First-principles data

PBEsol run on Fe2LaAsN in No. 63, -1% biaxial strain in the (100) plane finished: V/N = 13.8 Å³/atom
PBEsol run on Sc6NiTe2 (scandium nickel telluride) in No. 189 finished: V/N = 20.9 Å³/atom
PET-OMat-S+D3(BJ) (machine-learned potential) run on 1T-HfS2 in P-3m1, +1% biaxial strain in the (0001) plane finished: V/N = 21.8 Å³/atom
PET-OMAD-S+D3(BJ) (machine-learned potential) run on InSb3S6 in No. 160 finished: V/N = 21.9 Å³/atom